First-principles data

Calculations on Nb2GaC MAX phase (space group P63/mmc) (-1.5% biaxial strain in the (0001) plane) with PBEsol yield a softest optical mode frequency at q = 0 (negative if unstable) of 82.54 cm-1.
Calculations on monoclinic BaTiTa2O8 (space group C2/m) with PBEsol yield a softest optical mode frequency at q = 0 (negative if unstable) of 28.89 cm-1, a relative permittivity ε_r (electronic contribution, averaged over directions) of 3.948 and a n_avg (long-wavelength limit, mean over directions) of 1.987.